{"compound": "La₆MoO₁₂", "space_group": "R3̄", "system": "species: H2O", "method": "r2SCAN", "energy released on H₂O uptake [eV per molecule]": 1.33, "first-step H₂O uptake by mass [%]": 3.2}